{"formula": "amorphous SiO2 with 4.1 OH per nm²", "case": "reaction O-[C3H9Si]* + HfCp(NMe2)3 → O-Hf(C5H5)(NMe2)2* + [C3H9Si]NMe2 (HfCp(NMe2)3 = (cyclopentadienyl)tris(dimethylamido)hafnium) at a full inhibitor layer of (dimethylamino)trimethylsilane (bound by SiMe3(NMe2) + H* → SiC3H9* + C2H7N; 2.8 per nm²), 1.45 nm² cell", "xc": "rev-vdW-DF2//r²SCAN+rVV10", "remark": "not checked against measurements; one patch of a glass that a learned potential made; the slab has a lower form", "E(adsorbed products) − E(separated reactants) [eV]": -0.04, "reaction energy between isolated reactants and isolated products [eV]": -0.12}
{"formula": "gas-phase reaction SnF(OH)3 → SnF(OH)2 + OH", "xc": "r²SCAN-D4//PBE0-D3(BJ)", "remark": "not checked against measurements", "bond-breaking enthalpy at 298 K [kJ mol⁻¹]": 345.4}
{"formula": "gas-phase dissociative electron attachment e⁻ + ScMe2(OH) → ScMe(OH) + CH3⁻", "xc": "ωB97M-V//ωB97X-D3(BJ)", "remark": "not checked against measurements", "0 K thermochemical threshold energy [eV]": 2.91}
{"formula": "clean AlN(0001)-2×2 with Al adatoms", "case": "reaction C3H8(g) → CH(CH3)2* + H* (dissociative adsorption; CH(CH3)2 goes to the Al rest atom and H to the Al adatom) at an adatom and the nearest rest atom (bare Al and bare Al), 1.00 nm² cell", "xc": "r²SCAN+rVV10", "transition-state interatomic distance of the C–Al bond made in the reaction [Å]": 2.21, "transition-state interatomic distance of the H–Al bond made in the reaction [Å]": 2.00, "d(C–H) at the TS (bond cleaved) [Å]": 1.56, "lower-bound estimate of the transition structure's imaginary frequency [cm^-1]": 1084}
{"formula": "a-Al2O3 (7.2 OH/nm²)", "case": "reaction O-H* + AlMe2(OiPr) → O-AlMe(OiPr)* + CH4 (AlMe2(OiPr) = isopropoxodimethylaluminium) at a full inhibitor layer of acetic acid (bound by AcOH + OH* → C2H3O2* + H2O; 5.4 per nm²), less one molecule per cell,, 1.11 nm² supercell, gas pressure 10 Pa", "xc": "transition-state theory on r²SCAN+rVV10", "remark": "not checked against measurements; one patch of a glass that a learned potential made; the reference layer relaxed to a lower form; the slab has a lower form; with estimated vibrations", "log10 of net reaction events per site per second at 150 °C, disregarding competing reactions": -5.3, "log10 of net reaction events per site per second at 250 °C, disregarding competing reactions": -3.0, "log10 of net reaction events per site per second at 350 °C, disregarding competing reactions": -3.1}
{"formula": "Ga2O3 in the amorphous phase", "case": "O atom (bonded to 4 Ga; to 3 Ga without the defect; 2.65 Å from the defect) at interstitial H (charge -1; as a hydroxyl; nearest metals Ga at 2.4 Å, Ga at 2.4 Å, Ga at 2.8 Å, Ga at 3.2 Å and Ga at 3.4 Å)", "xc": "LAK on r²SCAN geometries", "remark": "such values missed their lab check; a learned potential made the glass; metals trap two of the electrons, and in HSE06 such forms are almost never as stable as charge +1; includes a lasting rearrangement of the glass", "C_Q (e²qQ/h) of ¹⁷O [MHz]": 3.61}
{"formula": "Si(110), with one H on each top Si atom", "case": "etch step (*Si)(*SiH)SiF2 + HF(g) → (*SiH)SiF3 + *SiH (HF breaking the Si-Si back bond; once the site has reacted with 1 HF), 1.25 nm² cell", "xc": "r²SCAN+rVV10", "ZPE correction to the activation energy from the adsorbed state [eV]": -0.08, "zero-point energy correction to the TS energy with respect to the isolated reactants [eV]": -0.02, "ΔZPE_ads (before reaction) [eV]": 0.06, "zero-point term in the energy of reaction, referenced to the separated reactants [eV]": 0.03}
{"formula": "a-HfO2 (6.7 OH/nm²)", "case": "MoO2Cl2 adsorbed on a full inhibitor layer of (dimethylamino)trimethylsilane (bound by SiMe3(NMe2) + H* → SiC3H9* + C2H7N; 2.5 per nm²), less one molecule per cell,, cell footprint 1.19 nm²", "xc": "r²SCAN+rVV10", "remark": "one patch of a glass that a learned potential made", "closest approach of the molecule's Mo to any surface O atom [Å]": 2.08, "closest approach of the molecule's O to any surface Hf atom [Å]": 2.37, "z(Mo, precursor) − z(top heavy atom, undisturbed layer) [Å]": -3.4, "Bader charge of the adsorbate [e]": -0.22}
{"formula": "reaction Ru(C2H5)Cp(CO)2* + H* → RuCp(CO)2* + C2H6* on Ru(0001) precovered with 10.1 H per nm²", "case": "1.59 nm² of surface per periodic cell", "xc": "rev-vdW-DF2", "remark": "the barrier may be too high, as the path starts above the reactants' lowest state; the search may have missed a lower arrangement of the layer", "length of the breaking Ru-C bond in the transition state [Å]": 2.30, "C···H distance in the TS geometry (bond making) [Å]": 1.61, "abs(ν_imag) at the TS, rigid slab [cm^-1]": 550, "total net Bader charge of the adsorbed species in the TS geometry [e]": -0.64, "ΔE_ZPE‡ for the forward reaction [eV]": -0.05}
{"formula": "clean (110) facet of W", "case": "reaction [C5H14NSi]* + Hf(MeCp)2Me(OMe) → Me* + [C5H14NSi]Hf(MeCp)2(OMe)* (Hf(MeCp)2Me(OMe) = methoxo(methyl)bis(methylcyclopentadienyl)hafnium) at a full inhibitor layer of (dimethylamino)trimethylsilane (bound by SiMe3(NMe2) → SiC5H14N* + ½ H2; 2.0 per nm²), cell footprint 1.48 nm²", "xc": "optB88-vdW//r²SCAN+rVV10", "remark": "not checked against measurements; other bonds change too", "E(adsorbed products) − E(separated reactants) [eV]": -0.13}
{"formula": "(0001) facet of a graphite crystal", "case": "one impact of a neutral 56 eV Ar atom, launched straight down at a 0 K slab, toward a spot 0.1 Å from the middle of the widest space between top atoms, on a line 1.32 Å from one top C and 1.36 Å from a second, depths counted down from the highest host atom, negative values lying above it", "xc": "r²SCAN molecular dynamics", "remark": "the total energy wasn't well conserved; one trajectory, not a mean", "E_kin,slab(t = 0.8 fs) [eV]": 0.00, "E_kin,slab(t = 4.7 fs) [eV]": 0.00, "E_kin,slab(t = 8.7 fs) [eV]": 0.05, "E_kin,slab(t = 13 fs) [eV]": 1.23, "E_kin,slab(t = 15 fs) [eV]": 3.29, "E_kin,slab(t = 20 fs) [eV]": 11.84}
{"formula": "step in which adsorbed Al(C2H5)3Cl and adsorbed Ti(CH3)Cl2 react to give adsorbed Al(C2H5)2Cl and adsorbed Ti(C2H5)(CH3)Cl2 on Al-terminated Al3Ti(110)", "xc": "rev-vdW-DF2", "remark": "this method puts whole depositions too far uphill", "ΔE of reaction with adsorbates at infinite separation [eV]": -0.60}
{"formula": "N adatom layer on CoSi(100) terminated by both Co and Si atoms", "case": "1.17 nm² of surface per periodic cell", "xc": "RPBE//rev-vdW-DF2", "remark": "not checked against measurements; lies above a mixture of thinner and denser layers in rev-vdW-DF2", "integral formation energy per adsorbate at 5.1 nm⁻², referred to gaseous N2 [eV]": 0.59}
{"formula": "C penetration into Mo(110)", "case": "1.8 C/nm², most stable site at depth ≤ 2.15 Å → most stable site at 2.15–4.3 Å depth", "xc": "BEEF-vdW on rescaled rev-vdW-DF2 geometries", "overall ΔE‡ (no ZPE correction) [eV]": 2.04}
{"formula": "Cu3Al", "sg": "Pmmn", "case": "stoichiometric crystal, with the a axis shorter than b", "xc": "PBEsol + transition-state theory with r²SCAN vibrations", "remark": "the same calculation in r2SCAN missed its lab check on diffusion in compounds; leaves out a mechanism that could be faster; a lower path may exist", "Arrhenius activation energy of the b-axis net-transport diffusion coefficient (not the tracer one) of Cu at 300 °C [eV]": 1.88, "log10 D_Cu (cm²/s) at 100 °C, ∥ b, net transport, not tracer": -26.7, "log10 D_Cu (cm²/s) at 300 °C, ∥ b, net transport, not tracer": -17.8, "log10 D_Cu (cm²/s) at 400 °C, ∥ b, net transport, not tracer": -15.3}
{"formula": "gas-phase fragmentation reaction [C2F5COF]⁺ → [FCO]⁺ + C2F5", "case": "parent molecule: pentafluoropropionyl fluoride", "xc": "ωB97M-V//ωB97X-D3(BJ)", "remark": "not checked against measurements", "energy of dissociation at 0 K [eV]": 1.03}
{"formula": "NH2- and NH-covered beta-phase Si3N4(0001) (6.0 and 6.0 per nm², respectively)", "case": "surface N atom (bonded to H and Si, and to Si of the adsorbate; accepting an H bond from N, donating an H bond to N; level with the adsorbate-free surface's top heavy atom) beside the adsorbed product of the step N-H* + SiPh(OMe)3 → N-SiPh(OMe)2* + MeOH, θ = 0.67 nm⁻²", "xc": "HSE06 ΔSCF on r²SCAN+rVV10 geometries", "remark": "its lab check passed, but had no case like this; the product may have lower forms", "N 1s binding energy (referenced to the vacuum level of the adsorbate-free surface, calibrated to one measured line) [eV]": 401.39, "XPS chemical shift of N 1s from the substrate component [eV]": 0.96}
{"formula": "the gas-phase reaction HfCpCl3 + HOSiH2OSiH2OH → Hf(OSiH2OSiH2OH)CpCl2 + HCl", "case": "second reactant: a molecular model of a pair of neighbouring silanols; surface modeled: silica", "xc": "transition-state theory with Eckart tunneling on r²SCAN-D4//ωB97X-D3(BJ)", "remark": "not checked against measurements; a proton relay through the neighboring OH wasn't searched, and can be far lower; another of the model's groups binds in the highest saddle, which may lie too low; overstated, as the saddle lies below the reactants", "log10 of the high-pressure-limit rate constant (cm³ molecule⁻¹ s⁻¹) at 100 °C": -13.7, "log10 of the high-pressure-limit rate constant (cm³ molecule⁻¹ s⁻¹) at 200 °C": -14.6, "log10 of the high-pressure-limit rate constant (cm³ molecule⁻¹ s⁻¹) at 300 °C": -15.1, "log10 of the high-pressure-limit rate constant (cm³ molecule⁻¹ s⁻¹) at 400 °C": -15.5}
{"formula": "gaseous IrBr4⁺", "case": "singlet, cation of: iridium tetrabromide", "xc": "PBE0-D3(BJ)//ωB97X-D3(BJ)", "singlet–triplet splitting ΔEST (triplet minus singlet, no ZPE) [eV]": 0.43}
{"formula": "clean (111) facet of Cu", "case": "reaction CoCp2 → CoC5H5* + C5H5* (CoCp2 = bis(cyclopentadienyl)cobalt), cell footprint 0.88 nm²", "xc": "r²SCAN+rVV10", "remark": "this method missed its lab check on barriers; a higher saddle may lie on the way", "activation energy Ea referenced to the adsorbed state [eV]": 1.48, "transition-state energy relative to the separated reactants [eV]": 0.35}
{"formula": "4H-carborundum", "case": "C vacancy adjacent to a H interstitial, 4H polytype, charge 0, Cs symmetry, local vibrational mode: the highest of 2, mainly a stretch of Si-H", "xc": "PBEsol at r²SCAN's lattice", "remark": "rough, as the stretch pulls hard on its neighbours", "harmonic mode frequency ω (96-site supercell, Brillouin zone sampled at one point) [cm^-1]": 1434}
{"formula": "Sc- and Nb-codoped o-HfO2 (Pca2₁), Sc at 12.5% and Nb at 12.5% of the cation sublattice", "case": "zero pressure, one Hf24Sc4Nb4O64 SQS", "xc": "LDA", "remark": "not checked against measurements", "⟨ε∞⟩": 5.43}
{"formula": "Ca/V co-doped rocksalt AlN with 4.17% Ca and 2.08% V on the cation sites", "case": "zero pressure, one Al45Ca2VN48 SQS", "xc": "r²SCAN+rVV10", "mean Al charge state from Bader partitioning, positive for electron loss [e]": 2.54, "mean V charge state from Bader partitioning, positive for electron loss [e]": 2.07, "mean Ca charge state from Bader partitioning, positive for electron loss [e]": 1.36, "mean N charge state from Bader partitioning, positive for electron loss [e]": -2.48}
{"formula": "single gas-phase pair of neutral B and Cd atoms", "case": "lowest state found, referenced to the free atoms", "xc": "scalar-relativistic r²SCAN", "remark": "not checked against measurements", "potential energy of interaction with the atoms 1.5 Å apart [eV]": 4.758, "potential energy of interaction with the atoms 1.6 Å apart [eV]": 2.937, "potential energy of interaction with the atoms 1.8 Å apart [eV]": 0.792, "potential energy of interaction with the atoms 2 Å apart [eV]": -0.188, "potential energy of interaction with the atoms 2.2 Å apart [eV]": -0.538}
{"formula": "hydroxylated hexagonal La2O3(0001), with 10.0 OH per nm²", "case": "S atom (in C2H5S; bonded to C, and to 2 La of the surface; accepting an H bond from O) of the adsorbed product of the step OH* + EtSH → SEt* + H2O, coverage 0.83 per nm²", "xc": "PBEsol ΔSCF on r²SCAN+rVV10 geometries", "remark": "its lab check passed, but had no case like this; one of several forms of this termination; the surface is metastable, as it has a lower form; the product may have lower forms; a little less sure, as it converged slowly", "S 2p3/2 binding energy (referenced to the vacuum level of the adsorbate-free surface, calibrated to one measured line) [eV]": 165.16}
{"formula": "NbN", "sg": "P-6m2", "case": "Co migration by the vacancy mechanism, on N's site, paired with a vacancy of N", "xc": "optB86b-vdW on r²SCAN geometries", "remark": "the same calculation in r2SCAN missed its lab check; a lower path may be missing", "activation energy of diffusion at a fixed vacancy concentration [eV]": 1.80}
{"formula": "addition WOF4(g) + HCl(g) → W(OH)ClF4(g)", "xc": "PW6B95-D3(BJ)//ωB97X-D3(BJ)", "remark": "not checked against measurements", "298 K reaction enthalpy [kJ mol⁻¹]": -5.8}
{"formula": "LaPd", "sg": "Cmcm", "xc": "HSE06", "remark": "not checked against measurements", "specific Sharvin conductance, (001) plane [×10¹⁵ S/m²]": 0.692, "specific Sharvin conductance, (100) plane [×10¹⁵ S/m²]": 0.519, "specific Sharvin conductance, (010) plane [×10¹⁵ S/m²]": 0.474, "specific Sharvin conductance, (110) plane [×10¹⁵ S/m²]": 0.532, "specific Sharvin conductance, (101) plane [×10¹⁵ S/m²]": 0.645, "specific Sharvin conductance, (011) plane [×10¹⁵ S/m²]": 0.657}
{"formula": "amorphous InGaZnO_x (In/Ga/Zn molar ratio 1/2/1)", "case": "O atom (bonded to 1 In and 3 Zn; 3.28 Å from the defect) at an O vacancy holding one H (charge -1; as H on metal; the missing O was bonded to 1 In, 1 Ga and 1 Zn; nearest metals In at 2.0 Å, Zn at 2.1 Å, Ga at 2.6 Å, Ga at 3.2 Å and Zn at 3.5 Å)", "xc": "LAK on r²SCAN geometries", "remark": "such values missed their lab check; a learned potential made the glass; metals trap two of the electrons, and in HSE06 such forms are almost never as stable as charge +1; includes a lasting rearrangement of the glass", "C_Q (e²qQ/h) of ¹⁷O [MHz]": -1.50}
{"formula": "dissociation of adsorbed cyclo[CH2CH2CH2CH2CH2CH] into cyclo[CH2CH2CH2CH2CHCH]* and H* on Ir(111)", "xc": "r²SCAN+rVV10//rev-vdW-DF2", "remark": "not checked against measurements", "ΔE of reaction with adsorbates at infinite separation [eV]": -0.24}
{"formula": "amorphous InGaZnO_x (In/Ga/Zn molar ratio 3/1/1)", "case": "O atom (bonded to 3 In; 2.75 Å from the defect) at interstitial H (charge -1; as H on metal; nearest metals In at 1.8 Å, In at 2.2 Å, Ga at 2.6 Å, In at 2.8 Å and In at 3.4 Å)", "xc": "r²SCAN", "remark": "such values missed their lab check; a learned potential made the glass; usually not the lowest form at this charge; includes a lasting rearrangement of the glass", "C_Q (e²qQ/h) of ¹⁷O [MHz]": -2.36, "electric field gradient asymmetry parameter": 0.81}
{"formula": "gas-phase dissociative electron attachment e⁻ + FeCp(NH2) → FeCp + NH2⁻", "xc": "PBE0-D3(BJ)//ωB97X-D3(BJ)", "remark": "not checked against measurements; a ground state's spin is unsure", "0 K thermochemical threshold energy [eV]": 2.99}